{"compound": "Ru", "space_group": "P6_3/mmc, hexagonal", "system": "Cl-F pair (both atoms off-center substitutionals on Ru sites), 96 sites, Cl–F distance 2.58 Å, site-to-site distance 2.71 Å, zero shared host neighbours, Cl 4-fold and F 3-fold coordinated by Ru", "method": "r2SCAN", "remark": "this method missed its lab check on indium's pairs in Cu and Ag; may include binding to the vacancies beside the guests", "binding energy (positive for attraction) [eV]": 1.394}
{"compound": "Mo", "space_group": "Im-3m", "system": "Si-C pair (Si on Mo's site and interstitial C), 108-site supercell, 3.54 Å apart, sharing 2 host neighbours, C beside 6 Mo", "method": "r2SCAN", "remark": "not checked against measurements; the interaction reaches far, so further shells and periodic images may matter", "binding energy (positive for attraction) [eV]": 0.097}
{"compound": "Cu", "space_group": "Fm-3m", "system": "Ag-B pair (Ag on Cu's site and interstitial B), 108-site supercell, 4.07 Å apart, sharing 1 host neighbour, B beside 6 Cu", "method": "r2SCAN", "remark": "not checked against measurements; the lone B has another site of nearly the same energy", "binding energy (positive for attraction) [eV]": 0.004}